At the r2SCAN+D3(BJ)-ATM level, the (010) surface of SrLaO4 in Cm (4.1 Å film) shows a γ_surf of 0.89 J/m². At the SevenNet-l3i5 (machine-learned potential) level, the Y5PtS4(100) surface in #139 (t_film = 3.9 Å) shows a γ_surf of 0.95 J/m². According to DFT (r2SCAN), the (100) surface of In2Ga3As4Sb in I-4m2 (6.3 Å film) has a γ_surf of 0.62 J/m². According to DFT-PBEsol, the Ni2CuSn4(10-11) surface in #166 (t_film = 3.6 Å) has a γ_surf of 0.91 J/m². At the DFT-PBEsol level, the Y5Ag(101) surface in #123 (t_film = 13.6 Å) shows a γ_surf of 1.20 J/m². According to HISS, the (11-20) surface of CaNbO3 in R3c (8.3 Å film) (remark: doubtful: it includes the strain energy of another functional's geometry) has a γ_surf of 1.19 J/m². According to DFT (r2SCAN), the La2RuIr3(10-10) surface in #194 (t_film = 9.4 Å) has a γ_surf of 1.63 J/m². According to DFT (r2SCAN), the Ca2RuZn6(0001) surface in #164 (t_film = 11.6 Å) has a γ_surf of 0.86 J/m². At the PBEsol+SOC level, the Fe5Ni7(100) surface in #12 (t_film = 5.3 Å) shows a γ_surf of 2.72 J/m². According to DFT (LDA), the Hg2Zn3Se5(100) surface in #44 (t_film = 8.2 Å) (remark: doubtful: it includes the strain energy of another functional's geometry) has a γ_surf of 0.39 J/m². According to r2SCAN+SOC, the CaPt2AlSi(100) surface in #129 (t_film = 16.5 Å) (remark: doubtful: it includes the strain energy of another functional's geometry) has a γ_surf of 1.18 J/m². According to mBEEF, the Ca2NiCu(11-20) surface in #160 (t_film = 8.1 Å) (remark: doubtful: it includes the strain energy of another functional's geometry) has a γ_surf of 0.83 J/m². At the DFT (LDA) level, the (101) surface of NbNi2Zn3 in P4/mmm (10.9 Å film) (remark: doubtful: it includes the strain energy of another functional's geometry) shows a γ_surf of 2.77 J/m². At the SevenNet-l3i5 (machine-learned potential) level, the Ti5AlPb2(101) surface in #140 (t_film = 6.9 Å) shows a γ_surf of 1.15 J/m². According to DFT-PBEsol, the (10-10) surface of Sc3ZnAl3Ge2 in P-62m (5.9 Å film) has a γ_surf of 1.33 J/m². According to hybrid DFT (HSE06), the BaSrF2(11-20) surface in #166 (t_film = 6.6 Å) (remark: doubtful: it includes the strain energy of another functional's geometry) has a γ_surf of 0.36 J/m². According to SevenNet-l3i5 (machine-learned potential), the Pt2Ni2Cu5Al(100) surface in #5 (t_film = 4.2 Å) has a γ_surf of 1.49 J/m². At the r2SCAN+D3(BJ)-ATM level, the SrCuInSe3(010) surface in #11 (t_film = 4.0 Å) shows a γ_surf of 0.46 J/m². According to DFT (r2SCAN), the Ba3O(110) surface in #67 (t_film = 12.0 Å) has a γ_surf of 0.34 J/m². According to optB88-vdW, the (100) surface of Hg3Zn2Te5 in Imm2 (6.7 Å film) (remark: doubtful: it includes the strain energy of another functional's geometry) has a γ_surf of 0.30 J/m². At the DFT (LDA) level, the Pu2Rh2In(100) surface in #127 (t_film = 11.1 Å) (remark: doubtful: it includes the strain energy of another functional's geometry) shows a γ_surf of 1.65 J/m². At the DFT (r2SCAN) level, the BaCaZn(010) surface in #12 (t_film = 8.8 Å) shows a γ_surf of 0.45 J/m². According to LDA (VWN), the (11-20) surface of NaLiTa2S4 in P-3m1 (8.3 Å film) (remark: doubtful: it includes the strain energy of another functional's geometry) has a γ_surf of 1.75 J/m². At the hybrid DFT (HSE06) level, the (10-10) surface of SrNi3Ge2 in P63/mmc (6.9 Å film) (remark: doubtful: it includes the strain energy of another functional's geometry) shows a γ_surf of 1.58 J/m².